First-principles data

We ran r2SCAN+rVV10 on Rh₃SbTe₂ (Cmcm) and found that its modulus of rigidity is 48 GPa and its Young's modulus is 129 GPa.
When Ta2CS2 (P321) is calculated with r2SCAN+rVV10, the net magnetic moment μ is 0.00 Bohr magnetons per atom.
When ilmenite-type ZnTiO₃ is calculated with r2SCAN+U+rVV10, the net magnetic moment μ is 0.00 Bohr magnetons per atom.
We ran DFT (r2SCAN) on Rh2PtGe3 (Pnma) and found that its net magnetic moment μ is 0.00 Bohr magnetons per atom.
We ran r2SCAN+rVV10 on an InSe₃(011) slab (P1) and found that its surface energy σ is 0.18 J m⁻².
We ran DFT (r2SCAN) on ZrTi₂GeSi₅ (Cmcm) and found that its mean atomic volume is 15.3 Å3/atom.
When Ba₇Ir₂O₁₃ (P1) is calculated with DFT (r2SCAN), the theoretical density is 6.41 g/cm^3, the ΔE vs. competing phases is 54 meV per atom and the E_coh is 5.22 eV atom⁻¹.
We ran r2SCAN+U on the (11-1) surface of Ba4Mn3Hf(PO4)8 (C2/m) and found that its surface energy σ is 0.73 J m⁻².